{"formula": "NiRhSn4", "sg": "P4/mmm", "xc": "r2SCAN", "nearest-neighbour Ni–Sn distance [Å]": 2.70, "nearest-neighbour Rh–Sn distance [Å]": 2.74}
{"formula": "CoSc2Sn2", "sg": "C2/m", "xc": "r2SCAN", "nearest-neighbour Co–Sn distance [Å]": 2.51, "nearest-neighbour Sc–Co distance [Å]": 2.78}
{"formula": "KSmSeS", "sg": "R3m", "xc": "r2SCAN+rVV10", "nearest-neighbour Sm–S distance [Å]": 2.83, "nearest-neighbour Sm–Se distance [Å]": 2.92, "nearest-neighbour K–S distance [Å]": 3.21}
{"formula": "Ni3Te2", "sg": "C2/m", "xc": "r2SCAN+rVV10", "dNN(Ni–Ni) [Å]": 2.42, "nearest-neighbour Ni–Te distance [Å]": 2.49}
{"formula": "CaIn2Ir4Sn4", "sg": "I-42m", "xc": "r2SCAN", "nearest-neighbour Ir–Sn distance [Å]": 2.57, "nearest-neighbour Ir–In distance [Å]": 2.72, "nearest-neighbour Ca–Sn distance [Å]": 3.36}
{"formula": "Br6Cs2KRb3", "sg": "C2/m", "xc": "r2SCAN+rVV10", "nearest-neighbour K–Br distance [Å]": 3.38, "nearest-neighbour Rb–Br distance [Å]": 3.38, "nearest-neighbour Cs–Br distance [Å]": 3.53}
{"formula": "Sc4GeBr6", "sg": "Pbam", "xc": "r2SCAN+rVV10", "nearest-neighbour Sc–Ge distance [Å]": 2.57, "nearest-neighbour Sc–Br distance [Å]": 2.73}
{"formula": "Ba6RhAg2Au", "sg": "P21/c", "xc": "r2SCAN", "nearest-neighbour Ba–Rh distance [Å]": 3.03, "nearest-neighbour Ba–Au distance [Å]": 3.24, "nearest-neighbour Ba–Ag distance [Å]": 3.44}
{"formula": "BeCrCs2Se4", "sg": "Fddd", "xc": "r2SCAN+rVV10", "nearest-neighbour Be–Se distance [Å]": 2.26, "nearest-neighbour Cr–Se distance [Å]": 2.31, "nearest-neighbour Cs–Se distance [Å]": 3.66}
{"formula": "PtRuTiZn", "sg": "F-43m", "xc": "r2SCAN", "nearest-neighbour Ru–Zn distance [Å]": 2.64, "nearest-neighbour Ti–Pt distance [Å]": 2.64}
{"formula": "CuFe3Ni6", "sg": "P21/m", "xc": "r2SCAN", "nearest-neighbour Fe–Ni distance [Å]": 2.38, "dNN(Ni–Ni) [Å]": 2.45, "nearest-neighbour Ni–Cu distance [Å]": 2.47}
{"formula": "Co3Sc2", "sg": "Immm", "xc": "r2SCAN", "dNN(Co–Co) [Å]": 2.28, "nearest-neighbour Sc–Co distance [Å]": 2.73}